Within DFT (r2SCAN), the (110) face of Rb2MgO2 in P42/mbc (remark: the crystal distorts in a learned potential) is found to have a semilocal electron affinity of 0.39 eV and a semilocal ionisation energy of 2.23 eV.
Within DFT (r2SCAN), the (110) face of brownmillerite-type Ca2Al2O5 is found to have a surface energy of 1.5 J/m².
Within DFT (r2SCAN), the He_i defect in ScTi8O6 in P2/m is found to have a binding energy of one added He atom of -0.72 eV, a volume that one added He atom takes up of 2.6 Å³ and a change of the cell's net moment with one He atom added of 0.00 μB.
Within DFT (r2SCAN), the (100) face of BaNi2P4 in Cccm (no spin) is found to have a work function of 3.8 eV.
MgZnSnIrSbO8 in P21 was studied in DFT (r2SCAN), where its magnetic moment equals 0.0 μB per atom.
SrLa5ZnW2O13Cl5 in P-1 was studied in r2SCAN+rVV10, where its bulk modulus equals 95 GPa.
Within DFT (r2SCAN), the (100) surface of Cs2Cu2ThS4 in Pbam (remark: perhaps lowered by a distortion) is found to have a surface energy of 0.3 J/m².
HgInAlS4 in I-4 was studied in DFT (r2SCAN), where its bulk modulus equals 37 GPa.
Si8BC6N in Pmn21 was studied in DFT (r2SCAN), where its volume equals 10 Å³ per atom.
Within DFT (r2SCAN), TmCuO2 in P63/mmc is found to have a density of 7.56 g/cm³ and an energy above competing phases of 25 meV/atom.
LaGaTe2 in R-3m was studied in DFT (r2SCAN), where its density equals 5.54 g/cm³, its energy above competing phases equals 143 meV/atom and its cohesive energy equals 3.97 eV/atom.
Within DFT (r2SCAN), ScAl in R-3m is found to have a formation energy of -0.4 eV per atom.
Cu2HfI6 in P21/c was studied in r2SCAN+rVV10, where its calculated band gap equals 1.7 eV.
CsY2Si2Te2 in P-3m1 was studied in DFT (r2SCAN), where its magnetic moment equals 0.0 μB per atom.
The (-111) face of HfTiV4Mo2O20 in P1 (slab: large) was studied in the study of adsorption in HSE06+D4 (starting from r2SCAN's structures), where its adsorption energy of H by HSE06+D4 equals -1.91 eV.
Within r2SCAN+rVV10, YB3O6 in Pbcn is found to have a volume of 10 Å³ per atom.